Simulation summary

We ran HISS on Sn substituting for Sb (Sn$_{\mathrm{Sb}}$) in rhombohedral La$_{3}$Mn$_{2}$Sb$_{3}$O$_{14}$ (R$\bar{3}$m) (1 out of 6) (remark: doubtful: the run may have ended in a false, metastable or unconverged electronic or spin state) and found that its computed maximum bandgap in the neighbourhood of the Fermi energy is 1.910 eV, its computed HOMO-LUMO energy gap ΔE$_{HL}$ is 0.000 eV and its maximum local spin moment is 4.333 μ_B.